Compound & System & Method & Remark & Result \\
\hline
amorphous 1:1:4 indium-gallium-zinc oxide & Ga atom (bonded to 4 O and 1 H; to 5 O without the defect; 1.74 Å from the defect) at an O vacancy holding one H (charge -1; as H on metal; the missing O was bonded to 2 Ga and 2 Zn; nearest metals Zn at 1.3 Å, Ga at 1.9 Å, Ga at 2.4 Å, Zn at 2.5 Å and Zn at 2.9 Å) & r2SCAN & such values missed their lab check; a learned potential made the glass; metals trap two of the electrons, and in HSE06 such forms are almost never as stable as charge +1 & nuclear quadrupole coupling constant C_Q of ⁷¹Ga -8.5 MHz; quadrupolar asymmetry parameter η_Q 0.51 \\
a-GaZnO (Ga:Zn = 1:1) & Ga atom (bonded to 4 O; 3.05 Å from the defect) at interstitial H (charge +1; as a hydroxyl; nearest metals Zn at 2.3 Å, Zn at 2.3 Å, Ga at 2.4 Å, Zn at 2.5 Å and Ga at 3.0 Å) & r2SCAN & such values missed their lab check; a learned potential made the glass & nuclear quadrupole coupling constant C_Q of ⁷¹Ga -9.5 MHz; quadrupolar asymmetry parameter η_Q 0.81 \\
amorphous 1:2:1 indium-gallium-zinc oxide & Ga atom (bonded to 4 O at 1.82 to 1.90 Å) (the lower in coupling of 2 such), no defects, quench #6 & LAK on r2SCAN geometries & such values missed their lab check; a learned potential made the glass & nuclear quadrupole coupling constant C_Q of ⁷¹Ga 13.7 MHz \\
a-InGaO (In:Ga = 1:5) & Ga atom (bonded to 4 O; 1.89 Å from the defect) at an O vacancy (charge +2; the missing O was bonded to 3 Ga; nearest metals Ga at 1.8 Å, Ga at 1.9 Å, Ga at 3.3 Å, Ga at 3.5 Å and Ga at 3.6 Å) & LAK on r2SCAN geometries & such values missed their lab check; a learned potential made the glass; includes a lasting rearrangement of the glass & nuclear quadrupole coupling constant C_Q of ⁷¹Ga -17.9 MHz \\
glassy Ga2O3 & Ga atom (bonded to 5 O; 3.33 Å from the defect) at interstitial H (charge +1; as a hydroxyl; nearest metals Ga at 2.4 Å, Ga at 2.4 Å, Ga at 2.8 Å, Ga at 3.0 Å and Ga at 3.3 Å) & HSE06 on r2SCAN geometries & such values missed their lab check; a learned potential made the glass & nuclear quadrupole coupling constant C_Q of ⁷¹Ga 17.6 MHz \\
amorphous 2:3:1 indium-gallium-zinc oxide & Ga atom (bonded to 4 O; 3.04 Å from the defect) at interstitial H (charge -1; as a hydroxyl; nearest metals Zn at 2.4 Å, Ga at 2.6 Å, In at 2.7 Å, In at 2.8 Å and Ga at 3.0 Å) & HSE06 on r2SCAN geometries & such values missed their lab check; a learned potential made the glass; it may ionize in a larger cell; metals trap two of the electrons, and in HSE06 such forms are almost never as stable as charge +1 & nuclear quadrupole coupling constant C_Q of ⁷¹Ga 25.3 MHz \\
amorphous 1:4:1 indium-gallium-zinc oxide & Ga atom (bonded to 5 O at 1.86 to 2.09 Å), no defects, quench #7 & LAK on r2SCAN geometries & such values missed their lab check; a learned potential made the glass & nuclear quadrupole coupling constant C_Q of ⁷¹Ga -10.0 MHz \\
a-InGaO (In:Ga = 1:2) & Ga atom (bonded to 4 O at 1.82 to 1.93 Å), no defects, quench #6 & r2SCAN with semicore states & such values missed their lab check; a learned potential made the glass & nuclear quadrupole coupling constant C_Q of ⁷¹Ga 26.2 MHz \\
amorphous Ga-Zn oxide (Ga:Zn = 5:1) & Ga atom (bonded to 5 O at 1.86 to 2.13 Å), defect-free, quenched sample 6 & LAK on r2SCAN geometries & such values missed their lab check; a learned potential made the glass & nuclear quadrupole coupling constant C_Q of ⁷¹Ga -20.0 MHz \\
a-InGaO (In:Ga = 2:1) & Ga atom (bonded to 4 O at 1.80 to 1.90 Å) (the lower in coupling of 2 such), no defects, quench #4 & r2SCAN with semicore states & such values missed their lab check; a learned potential made the glass & nuclear quadrupole coupling constant C_Q of ⁷¹Ga -20.2 MHz \\
amorphous Ga-Zn oxide (Ga:Zn = 2:1) & Ga atom (bonded to 4 O; 3.47 Å from the defect) at an O vacancy holding one H (charge +1; as H on metal; the missing O was bonded to 3 Ga; nearest metals Ga at 1.6 Å, Ga at 2.2 Å, Ga at 2.7 Å, Zn at 3.2 Å and Ga at 3.5 Å) & r2SCAN & such values missed their lab check; a learned potential made the glass & nuclear quadrupole coupling constant C_Q of ⁷¹Ga 29.7 MHz; quadrupolar asymmetry parameter η_Q 0.47 \\
amorphous In-Ga-Zn oxide (In:Ga:Zn = 3:1:1) & Ga atom (bonded to 4 O; 3.63 Å from the defect) at interstitial H (charge +1; as a hydroxyl; nearest metals Zn at 2.4 Å, Zn at 2.4 Å, In at 2.7 Å, In at 2.9 Å and Ga at 3.0 Å) & HSE06 on r2SCAN geometries & such values missed their lab check; a learned potential made the glass & nuclear quadrupole coupling constant C_Q of ⁷¹Ga 19.4 MHz \\
amorphous In-Ga-Zn oxide (In:Ga:Zn = 2:1:2) & Ga atom (bonded to 4 O and 1 H; to 4 O without the defect; 1.77 Å from the defect) at interstitial H (charge -1; as H on metal; nearest metals Zn at 1.6 Å, Ga at 1.8 Å, In at 2.8 Å, In at 3.1 Å and In at 3.3 Å) & LAK on r2SCAN geometries & such values missed their lab check; a learned potential made the glass; usually not the lowest form at this charge & nuclear quadrupole coupling constant C_Q of ⁷¹Ga 13.5 MHz \\
amorphous 3:1:2 indium-gallium-zinc oxide & Ga atom (bonded to 4 O; 3.18 Å from the defect) at interstitial H (charge +1; as a hydroxyl; nearest metals Zn at 2.4 Å, Zn at 2.5 Å, Zn at 2.7 Å, Zn at 2.8 Å and Ga at 3.1 Å) & r2SCAN & such values missed their lab check; a learned potential made the glass & nuclear quadrupole coupling constant C_Q of ⁷¹Ga 22.7 MHz; quadrupolar asymmetry parameter η_Q 0.17 \\
a-GaZnO (Ga:Zn = 1:2) & Ga atom (bonded to 4 O at 1.84 to 1.88 Å), no defects, quench #4 & r2SCAN with semicore states & such values missed their lab check; a learned potential made the glass & nuclear quadrupole coupling constant C_Q of ⁷¹Ga -19.1 MHz \\
amorphous 3:2:1 indium-gallium-zinc oxide & Ga atom (bonded to 4 O; to 5 O without the defect; 3.43 Å from the defect) at interstitial H (charge -1; as a hydroxyl; nearest metals Ga at 2.4 Å, In at 2.8 Å, In at 3.0 Å, In at 3.2 Å and Ga at 3.2 Å) & LAK on r2SCAN geometries & such values missed their lab check; a learned potential made the glass; it may ionize in a larger cell; metals trap two of the electrons, and in HSE06 such forms are almost never as stable as charge +1; includes a lasting rearrangement of the glass & nuclear quadrupole coupling constant C_Q of ⁷¹Ga 19.2 MHz \\
amorphous InGaZnO4 of low density (5.53 g/cm³) & Ga atom (bonded to 5 O; 3.79 Å from the defect) at two interstitial H from a split H2 (charge 0; as one H on metal and a hydroxyl; the metals nearest to either H are Zn at 1.6 Å, Ga at 2.4 Å, Zn at 2.5 Å, Ga at 2.6 Å and Zn at 2.7 Å) & LAK on r2SCAN geometries & such values missed their lab check; a learned potential made the glass & nuclear quadrupole coupling constant C_Q of ⁷¹Ga 21.4 MHz \\
a-InGaO (In:Ga = 1:1) & Ga atom (bonded to 4 O at 1.85 to 1.89 Å), no defects, quench #6 & r2SCAN with semicore states & such values missed their lab check; a learned potential made the glass & nuclear quadrupole coupling constant C_Q of ⁷¹Ga -7.2 MHz \\
amorphous 4:1:1 indium-gallium-zinc oxide & Ga atom (bonded to 4 O at 1.82 to 1.87 Å) (the 3rd highest in coupling of 3 such), no defects, quench #5 & r2SCAN with semicore states & such values missed their lab check; a learned potential made the glass & nuclear quadrupole coupling constant C_Q of ⁷¹Ga -15.9 MHz \\